H interstitial defect in a low-density amorphous InGaZnO4 network (5.53 g cm⁻³) (N = 168 atoms, sample 7) was studied in HSE06 (relaxed in HSE06) (remark: a learned potential made the glass; the activation energy is too high, to judge by measurements), where its percolation threshold energy for long-range hopping above the most stable site, charge state +1 equals 1.28 eV.